Calculated properties

crystal, space group, method, remark, result
La1 O6 P1 Zr1, P312, r2SCAN meta-GGA, -, hole conductivity effective mass (directional harmonic mean) 1.179 m_0
ScInSe2, P63/mmc, r2SCAN meta-GGA, -, hole conductivity effective mass (directional harmonic mean) 0.217 m_0
Al2 C1 O1, R-3m, DFT (PBEsol), -, hole conductivity effective mass (directional harmonic mean) 0.618 m_0; shear modulus (VRH average) 127.9 GPa; VRH Young's modulus 314.7 GPa; C11 385.9 GPa; C12 115.9 GPa
ordered Cd₀.₂₅Hg₀.₂₅Zn₀.₅S, I-42m, DFT (PBEsol), -, hole conductivity effective mass (directional harmonic mean) 0.252 m_0; shear modulus (VRH average) 23.84 GPa; VRH Young's modulus 64.15 GPa; C11 86.31 GPa; C12 58.64 GPa
N2 Na1 Ta1, R-3m, r2SCAN meta-GGA, doubtful, hole conductivity effective mass (directional harmonic mean) 0.361 m_0
ordered In₀.₆Ga₀.₂Al₀.₂N, R3m, r2SCAN meta-GGA, -, hole conductivity effective mass (directional harmonic mean) 0.246 m_0
ordered Mg₀.₂₅Zn₀.₇₅Se, P-43m, TASK, -, hole conductivity effective mass (directional harmonic mean) 0.411 m_0
Ga1 Li2 Sc1 Te4, I-4, DFT (PBEsol), doubtful, hole conductivity effective mass (directional harmonic mean) 0.963 m_0
Al1 Ge2 Sb1, I-42d, DFT-LDA, -, hole conductivity effective mass (directional harmonic mean) 0.073 m_0
Al2Ga3N3O3, Pmm2, DFT-LDA, doubtful, hole conductivity effective mass (directional harmonic mean) 2.147 m_0
NaCaScF6, P3, TASK, doubtful, hole conductivity effective mass (directional harmonic mean) 4.807 m_0
KLiB2O4, I-4, r2SCAN meta-GGA, -, hole conductivity effective mass (directional harmonic mean) 2.094 m_0; highest zone-center phonon frequency of the computed cell 986.4 cm^-1